First-principles data

Calculations on titanium orthosilicate in Cmmm (under 5 GPa pressure) with DFT-r2SCAN yield a frequency of the lowest Γ-point optical mode (negative values denote imaginary frequencies) of 144.5 1/cm, a lattice thermal conductivity at 300 K, averaged over x, y and z of 31.84 W m-1 K-1 and an average κL at 300 K (isotopically pure) of 32.15 W m-1 K-1.
Calculations on Ba3In2O6 in I4/mmm (under +3% shear between [110] and [001]) with DFT-HSE06 yield a frequency of the lowest Γ-point optical mode (negative values denote imaginary frequencies) of 57.53 1/cm.